Computed values

Formula & Space group & System & Method & Remark & Result \\
\hline
MgSnSTe & P4/mmm, tetragonal & under 1.5 GPa & DFT (PBEsol) & doubtful & near-Fermi-level density of states (DOS, window half-width ≈ 0.2 eV) 0.099 states/eV per atom \\
ordered Zr0.5Ti0.5O2 & Pmn21, orthorhombic & - & rigid-ion Morse (force field) & - & volume 11.6 Å3/atom \\